DFT results

| compound | case | method | remark | result |
|---|---|---|---|---|
| MgO with the sodium chloride structure | (111) film at -1% biaxial strain, space group R-3m, pseudocubic axes a ≤ b ≤ c, single domain at 0 K and fixed strain | DFT-PBEsol | not checked against measurements; r2SCAN+rVV10 misses the rise in permittivity seen in real (Be,Mg)O films | average static dielectric constant 9.63; static dielectric constant εs normal to the film plane 9.65; total (electronic + ionic) dielectric constant along a 9.63; static dielectric constant along b 9.63; zero-frequency relative permittivity for E ∥ c 9.63 |
| Be-doped tetragonal (P42/nmc) Hf0.5Zr0.5O2 with Be on 3.12% of cation sites and compensating vacancies on 1.56% of O sites | clamped to the polar phase's (111) plane at 0% biaxial strain, in its own lowest orientation, one quasi-random Zr16Hf15BeO63 cell | DFT-r2SCAN | the same calculation in r2SCAN+rVV10 missed its lab check; the tetragonal cell is distorted, and is tetragonal only on average | average low-frequency dielectric constant at constant strain 60.0; static ε^S33 in the film frame, fourfold axis at ~55° to the film normal 43.2; smallest principal static relative permittivity, strain-clamped 20.3; median principal value of the static relative permittivity tensor, constant strain 49.1; highest principal static relative permittivity at constant strain 110.5 |
| (Y, Ta) co-doped monoclinic ZrO2 (P21/c) with 6.25% Y and 6.25% Ta on the cation sites | stress-free, one quasi-random Zr28Y2Ta2O64 cell | DFT-r2SCAN | - | average low-frequency dielectric constant at constant strain 20.5; smallest principal static relative permittivity, strain-clamped 16.7; median principal value of the static relative permittivity tensor, constant strain 21.6; highest principal static relative permittivity at constant strain 23.3 |
| La-substituted m-phase Hf0.5Zr0.5O2 (P21/c) with a La cation fraction of 6.25% and a compensating O-vacancy fraction of 1.56% | clamped to the polar phase's (001) plane at +1% biaxial strain, in its own lowest orientation, one quasi-random Hf15Zr15La2O63 cell | DFT (LDA) | not checked against measurements | average low-frequency dielectric constant at constant strain 19.6; out-of-plane static dielectric constant (constant strain, long axis parallel to the film normal, twofold axis perpendicular to it) 16.3; direction-averaged optical permittivity 5.15; smallest principal static relative permittivity, strain-clamped 16.1; median principal value of the static relative permittivity tensor, constant strain 21.0; highest principal static relative permittivity at constant strain 21.8 |
| Ca-doped tetragonal (P42/nmc) HfO2 with Ca on 6.25% of cation sites and compensating vacancies on 3.12% of O sites | clamped to the polar phase's (001) plane at 0% biaxial strain, in its own lowest orientation, one quasi-random Hf30Ca2O62 cell | r2SCAN+rVV10 | this method missed its lab check; the tetragonal cell is distorted, and is tetragonal only on average | average low-frequency dielectric constant at constant strain 25.7; strain-clamped static relative permittivity normal to the film, fourfold axis perpendicular to the film normal 26.8; smallest principal static relative permittivity, strain-clamped 22.4; median principal value of the static relative permittivity tensor, constant strain 26.3; highest principal static relative permittivity at constant strain 28.6 |
| Sc-doped, O-deficient anatase TiO2 (2 Sc_Ti + 1 V_O in 12 f.u.) | lowest arrangement found, stress-free, space group P1, the ideal anatase cell's axes a ≤ b, single domain at 0 K and fixed strain | DFT (LDA) | the same calculation in r2SCAN+rVV10 missed its lab check; the cell is polar, so this may be a frozen ferroelectric's response | average static dielectric constant 32.7; total (electronic + ionic) dielectric constant along a 35.4; static dielectric constant along b 41.9; zero-frequency relative permittivity for E ∥ c 20.9 |
| orthorhombic Pca2_1 Hf0.5Zr0.5O2 doped with Ge on 3.12% of the cation sites, with uncompensated vacancies on 3.12% of the O sites | stress-free, one quasi-random Zr16Hf15GeO62 cell | DFT (LDA) | not checked against measurements | average low-frequency dielectric constant at constant strain 23.4; direction-averaged optical permittivity 5.62; εaa(0) at fixed strain, a being the long axis 20.2; clamped static relative permittivity along b 25.6; static k value along the polar c axis at fixed strain 24.4 |
| Pr-doped tetragonal (P42/nmc) ZrO2 with Pr on 6.25% of cation sites and compensating vacancies on 1.56% of O sites | stress-free, one quasi-random Zr30Pr2O63 cell | DFT-PBEsol | the same calculation in r2SCAN+rVV10 missed its lab check | average low-frequency dielectric constant at constant strain 51.3; smallest principal static relative permittivity, strain-clamped 22.2; median principal value of the static relative permittivity tensor, constant strain 62.4; highest principal static relative permittivity at constant strain 69.2 |
| Ti-site-substituted SrTiO3 in the perovskite structure (1 Hf per 4 f.u.) | (111) film at 0% biaxial strain, space group P1, pseudocubic axes a ≤ b ≤ c, single domain at 0 K and fixed strain | DFT (LDA) | the same calculation in r2SCAN+rVV10 missed its lab check; a very soft mode makes the permittivity uncertain normal to the film; for one orientation of the dopants; the cell is polar, so this may be a frozen ferroelectric's response; omits the quantum motion that keeps real SrTiO3 non-polar | average static dielectric constant 169; static dielectric constant εs normal to the film plane 169; total (electronic + ionic) dielectric constant along a 265; static dielectric constant along b 181; zero-frequency relative permittivity for E ∥ c 60.2 |
| m-phase ZrO2 (P21/c) with a tin content of 37.5% of all cations | stress-free, one quasi-random Zr20Sn12O64 cell | r2SCAN+rVV10 | the monoclinic phase is strongly distorted | average low-frequency dielectric constant at constant strain 20.8; smallest principal static relative permittivity, strain-clamped 14.9; median principal value of the static relative permittivity tensor, constant strain 20.5; highest principal static relative permittivity at constant strain 27.0 |
| polar o-Hf0.5Zr0.5O2 with 12.5% of the cations replaced by La and 3.12% of the O sites left vacant as compensation | stress-free, one quasi-random Hf14Zr14La4O62 cell | DFT-HSE06 | the polar phase is strongly distorted | average low-frequency dielectric constant at constant strain 26.1; εaa(0) at fixed strain, a being the long axis 22.6; clamped static relative permittivity along b 25.8; static k value along the polar c axis at fixed strain 29.8 |
| Ca-substituted m-phase ZrO2 (P21/c) with a Ca cation fraction of 3.12% and a compensating O-vacancy fraction of 1.56% | clamped to the polar phase's (001) plane at -2% biaxial strain, in its own lowest orientation, one quasi-random Zr31CaO63 cell | r2SCAN+rVV10 | not checked against measurements | average low-frequency dielectric constant at constant strain 18.6; out-of-plane static dielectric constant (constant strain, long axis parallel to the film normal, twofold axis perpendicular to it) 16.0; direction-averaged optical permittivity 4.85; smallest principal static relative permittivity, strain-clamped 15.7; median principal value of the static relative permittivity tensor, constant strain 19.6; highest principal static relative permittivity at constant strain 20.5 |
| Gd-doped tetragonal (P42/nmc) ZrO2 with Gd on 6.25% of cation sites and compensating vacancies on 1.56% of O sites | clamped to the polar phase's (001) plane at +1% biaxial strain, in its own lowest orientation, one quasi-random Zr30Gd2O63 cell | DFT-r2SCAN | the same calculation in r2SCAN+rVV10 missed its lab check; the tetragonal cell is distorted, and is tetragonal only on average; functionals disagree widely | average low-frequency dielectric constant at constant strain 42.4; strain-clamped static relative permittivity normal to the film, fourfold axis perpendicular to the film normal 43.8; smallest principal static relative permittivity, strain-clamped 19.0; median principal value of the static relative permittivity tensor, constant strain 36.2; highest principal static relative permittivity at constant strain 71.9 |
| tetragonal P42/nmc HfO2 with Gd substituting 3.12% of the cation sites and F substituting 1.56% of the anion sites | stress-free, one quasi-random Hf31GdO63F cell | r2SCAN+rVV10 | this method missed its lab check; the cell is held, and may deform if free; functionals disagree widely | average low-frequency dielectric constant at constant strain 93.6; smallest principal static relative permittivity, strain-clamped 17.6; median principal value of the static relative permittivity tensor, constant strain 118.8; highest principal static relative permittivity at constant strain 144.4 |
| monoclinic (P21/c) HfO2 where Y and Sc occupy 3.12% and 3.12% of the cation sites and compensating vacancies occupy 1.56% of the O sites | stress-free, one quasi-random Hf30YScO63 cell | DFT (LDA) | - | average low-frequency dielectric constant at constant strain 17.2; smallest principal static relative permittivity, strain-clamped 14.3; median principal value of the static relative permittivity tensor, constant strain 17.9; highest principal static relative permittivity at constant strain 19.4 |
| polar o-ZrO2 with 6.25% of the cations replaced by Ga and 1.56% of the O sites left vacant as compensation | (001) film at +2% biaxial strain, one quasi-random Zr30Ga2O63 cell | r2SCAN+rVV10 | not checked against measurements | average low-frequency dielectric constant at constant strain 29.8; static relative permittivity εr along the film normal at constant strain 35.1; direction-averaged optical permittivity 4.96; εaa(0) at fixed strain, a being the long axis 21.6; clamped static relative permittivity along b 32.6; static k value along the polar c axis at fixed strain 35.1 |